Calculated properties

According to r2SCAN+rVV10 with HSE06 band edges, orthorhombic Cu3Ge(001)/hexagonal ZnO(10-10) (remark: this method failed a lab check: a barrier's change between two metals on one substrate) has an electron barrier of 0.225 eV and a hole barrier of 2.30 eV. At the r2SCAN+rVV10 with HSE06 band edges level, fcc Ag(111)/hexagonal BN(0001) (remark: this method failed a lab check: a barrier's change between two metals on one substrate) shows an electron barrier of 2.54 eV and a hole barrier of 2.98 eV.